DFT results

SrAu2Si2 in I4/mmm was studied in r²SCAN, where its distance between nearest silicon atoms equals 2.37 Å, its shortest Au–Si distance equals 2.59 Å and its shortest Sr–Si distance equals 3.35 Å.

Within r²SCAN, Ba2SrCaRh in P4/mmm is found to have a shortest Ca–Rh distance of 2.92 Å, a shortest Ba–Rh distance of 3.06 Å and a shortest Ba–Sr distance of 4.23 Å.

Ba2KNb3O10 in #123 was studied in r²SCAN, where its shortest Nb–O distance equals 1.75 Å, its shortest Ba–O distance equals 2.77 Å and its shortest K–O distance equals 3.14 Å.

CaCl8PbSn2 in #2 was studied in r2SCAN+rVV10 shifted to the HSE06 gap, where its n∞ equals 2.00, its high-frequency dielectric constant equals 3.98, its index of refraction at 589 nm equals 2.07, its birefringence Δn at long wavelengths equals 0.067, its birefringence at a wavelength of 589 nm equals 0.074 and its νd equals 18.

Within r²SCAN, AuPt4Zn5 in #123 (remark: metallic, and in good metals electrons carry most of the heat) is found to have a bulk/shear modulus ratio of 3.11, a longitudinal acoustic velocity of 4.13 km s⁻¹, a transverse elastic wave velocity vt of 1.96 km s⁻¹, a mean sound velocity vm of 2.20 km s⁻¹, a Debye temperature θD of 269 K and an amorphous limit of the lattice thermal conductivity of 0.75 W/mK.

Within r²SCAN, Hf2In3Ti in #65 is found to have a density of states at the Fermi level with spin-orbit coupling of 0.52 per eV per atom.

Al18Co5Ni3 in #8 was studied in r²SCAN, where its product of resistivity and electron mean free path along the least favourable axis equals 51.0 ×10⁻¹⁶ Ω m².

Within r²SCAN, AgPt9V2 in #123 is found to have a magnitude of the V spin magnetic moment with spin-orbit coupling of 1.26 μB.